ScTlCaN₂ (space group R3m, rhombohedral) by PET-OMat-S (machine-learned potential) -> bulk modulus K 80 GPa
olivine LMP, uniaxial ε_[001] = +3%, ε⊥ = 0 by GGA-PBEsol (remark: not the ground state) -> average nearest-neighbor distance 1.718 Å, shortest O–neighbor distance in the first coordination shell 1.538 Å, longest O–X distance (X = first-shell neighbor) 1.570 Å